{"formula": "Pd2 Sn1 Sr1", "sg": "#166", "xc": "r2SCAN", "DOS(E_F) [per eV per atom]": 0.50}
{"formula": "Ag6 Au2 Sb1", "sg": "#71", "xc": "r2SCAN", "DOS(E_F) [per eV per atom]": 0.28}
{"formula": "Al3 Ga4 Mg1 Sr2", "sg": "#115", "xc": "r2SCAN", "DOS(E_F) [per eV per atom]": 0.22}
{"formula": "Au8In", "sg": "I4/mmm", "xc": "r2SCAN", "DOS(E_F) [per eV per atom]": 0.28}
{"formula": "Sc6 Y1 Zr1", "sg": "#187", "xc": "r2SCAN", "DOS(E_F) [per eV per atom]": 1.05}
{"formula": "Au3 Ga7 La1", "sg": "#167", "xc": "r2SCAN", "DOS(E_F) [per eV per atom]": 0.20}
{"formula": "B2 MgAu", "sg": "#221", "xc": "r2SCAN", "DOS(E_F) [per eV per atom]": 0.27}
{"formula": "Hf1 Ir1 Pt1 Rh1", "sg": "#47", "xc": "r2SCAN", "DOS(E_F) [per eV per atom]": 0.47}
{"formula": "Ag2 La2 Zn15", "sg": "#166", "xc": "r2SCAN", "DOS(E_F) [per eV per atom]": 0.37}
{"formula": "Ir1 Sn1 Ta6", "sg": "#200", "xc": "r2SCAN", "DOS(E_F) [per eV per atom]": 0.88}
{"formula": "Fe9Ge", "sg": "C2/m", "xc": "r2SCAN", "DOS(E_F) [per eV per atom]": 0.42}
{"formula": "Ba1 Ni1 P2 Rh1", "sg": "#119", "xc": "r2SCAN", "DOS(E_F) [per eV per atom]": 0.76}
{"formula": "Co5 Sc1 Ti4", "sg": "#123", "xc": "r2SCAN", "DOS(E_F) [per eV per atom]": 0.51}
{"formula": "Cu2 Rh1 Y3", "sg": "#164", "xc": "r2SCAN", "DOS(E_F) [per eV per atom]": 0.68}
{"formula": "Al3 Ca1 Ge2 Mg2 Pt1", "sg": "#38", "xc": "r2SCAN", "DOS(E_F) [per eV per atom]": 0.24}
{"formula": "C4 Nb1 Ti3", "sg": "#65", "xc": "r2SCAN", "DOS(E_F) [per eV per atom]": 0.23}
{"formula": "Ir1 Mg3", "sg": "#194", "xc": "r2SCAN", "DOS(E_F) [per eV per atom]": 0.35}
{"formula": "La3Zn3Al", "sg": "C2/m", "xc": "r2SCAN", "DOS(E_F) [per eV per atom]": 0.65}
{"formula": "At1 Ni1 O6 Tl1", "sg": "#149", "xc": "r2SCAN+U", "DOS(E_F) [per eV per atom]": 0.12}
{"formula": "Pb1 Ta1 Ti2", "sg": "#123", "xc": "r2SCAN", "DOS(E_F) [per eV per atom]": 0.61}
{"formula": "Cu3 Ga1 Pt2", "sg": "#15", "xc": "r2SCAN", "DOS(E_F) [per eV per atom]": 0.27}
{"formula": "Cl9 Cu2 Ni1 Rb3", "sg": "#164", "xc": "r2SCAN+U", "DOS(E_F) [per eV per atom]": 0.16}
{"formula": "Cr1 Ta3", "sg": "#123", "xc": "r2SCAN", "DOS(E_F) [per eV per atom]": 1.04}
{"formula": "Al1 Fe1 Pt1 Ru1", "sg": "#216", "xc": "r2SCAN", "DOS(E_F) [per eV per atom]": 0.35}